La4NS3Cl3 (P63mc), P substituting for N, 1 in 4 by HSE06 → calculated widest gap near the Fermi level 3.238 eV, calculated gap between filled and empty levels 3.238 eV
trigonal BaF6GaNa (P312), lead-on-sodium substitution, on 1 of 6 sublattice sites by HSE06 → calculated widest gap near the Fermi level 4.884 eV, calculated gap between filled and empty levels 1.662 eV, net spin moment of the cell 1 μB, largest spin moment on one atom 0.206 μB
tetragonal GaGeNaS4 (I-4), silicon-on-germanium substitution, on 1 of 4 sublattice sites by HSE06 → calculated widest gap near the Fermi level 4.064 eV, calculated gap between filled and empty levels 4.064 eV
monoclinic MgSe2Zn (Cm), neutral selenium vacancy (site 5 of 8), 32-atom host supercell by HSE06 → calculated widest gap near the Fermi level 2.676 eV, calculated gap between filled and empty levels 2.676 eV
ilmenite NiTiO3 (R-3), Rh substituting for Ti, 1 in 8 by HSE06 (remark: not the ground state; doubtful) → calculated widest gap near the Fermi level 1.983 eV, calculated gap between filled and empty levels 1.093 eV, net spin moment of the cell 15 μB, largest spin moment on one atom 1.715 μB
MnZn2WO6 (R3), neutral F interstitial, 40-atom cell by GGA-PBEsol (remark: not the ground state; doubtful) → calculated widest gap near the Fermi level 0.288 eV
In2AlPAs2 (I-4m2), Te substituting for As, 25% Te by HSE06 → calculated widest gap near the Fermi level 0.781 eV, calculated gap between filled and empty levels 0.000 eV
tetragonal AgAlMg2Te4 (I-42m) by LDA → calculated widest gap near the Fermi level 1.559 eV, calculated gap between filled and empty levels 1.559 eV